First-principles data

The reaction Si-H* + Si2Cl6 → Si-Si(SiCl3)Cl2* + HCl (ligand exchange on a hydrogen-ended surface; SiCl3 = trichlorosilyl) on Si(111):H (one H per top-layer Si) (A_cell = 1.15 nm²) was studied in transition-state theory on HSE06-D3(BJ)//r2SCAN+rVV10 (remark: not checked against measurements), where its log10 of the first-order rate constant in s⁻¹ for barrier crossing from the adsorbed state at 300 °C equals -7.7 and its log10 of the first-order rate constant in s⁻¹ for barrier crossing from the adsorbed state at 400 °C equals -4.7.
Within transition-state theory on ωB97M-V//r2SCAN+rVV10, the reaction O-Mg(C5H5)* + NH3 → O-Mg(NH2)* + CpH (co-reactant's ligand exchange; following O-H* + MgCp2 → O-Mg(C5H5)* + CpH; the grafted Mg is bonded to one O and one OH of the surface) on α-cristobalite SiO2(101) with 4.9 single silanols per nm² (1.63 nm² cell) (remark: r2SCAN+rVV10 missed its lab check on barriers) is found to have a log₁₀ of the first-order rate constant for reaction from the adsorbed state, in s⁻¹, at 400 °C of 1.5.
Within transition-state theory on HSE06-D3(BJ)//r2SCAN+rVV10 with a CCSD(T) cluster correction, the reaction Cl* + H* → HCl(g) (recombinative desorption) at two bonded surface atoms (Ge-Cl and Ge-H) on otherwise H-covered Si(110) (1.25 nm² cell) (remark: r2SCAN+rVV10 missed its lab check on barriers; the products lie above the transition state) is found to have a lg(k/s⁻¹) at 400 °C of -3.1, a lg(k/s⁻¹) at 600 °C of 0.7, a lg(k/s⁻¹) at 800 °C of 3.1 and a lg(k/s⁻¹) at 1000 °C of 4.7.